niobium subcarbide in P-3m1, trigonal, under biaxial strain of +2.4% in the (0001) plane by MACE-MPA-0 (machine-learned potential) => volume 14.5 Å³ per atom
CsRbAgInCl6 in F-43m, cubic by PBE+D3(BJ) => volume 28.5 Å³ per atom